{"compound": "Ni8Co4Mn", "space_group": "C2/m, monoclinic", "method": "DFT-r2SCAN", "magnetic moment per atom [Bohr magnetons per atom]": 1.27}
{"compound": "ZnNiCoV", "space_group": "F-43m, cubic", "method": "r2SCAN + SOC", "orbital magnetic moment of vanadium with spins along the a axis [μ_B]": 0.010, "orbital magnetic moment of cobalt with spins along the a axis [μ_B]": 0.034, "orbital magnetic moment of nickel with spins along the a axis [μ_B]": 0.019}
{"compound": "GaMg2Y", "space_group": "P4/mmm, tetragonal", "method": "DFT-r2SCAN", "absorption cross section per unit volume of a small sphere in water from 400 to 700 nm [μm²/μm³]": 18, "absorption cross section per unit volume of a small sphere in water from 700 to 1350 nm [μm²/μm³]": 5.9}
{"compound": "Al3CuPd", "space_group": "Cmc21, orthorhombic", "method": "DFT-r2SCAN", "absorption cross section per unit volume of a small sphere in water from 400 to 700 nm [μm²/μm³]": 10, "absorption cross section per unit volume of a small sphere in water from 700 to 1350 nm [μm²/μm³]": 3.1}